- Ir2RhAl3 [Cmmm]: PET-OMat-S (machine-learned potential) (remark: without LO-TO splitting) top optical phonon 349 cm⁻¹
- Mn2CoGe [F-43m]: DFT-HSE06 (remark: doubtful: the run may have ended in a false, metastable or unconverged electronic or spin state; without LO-TO splitting) top optical phonon 268 cm⁻¹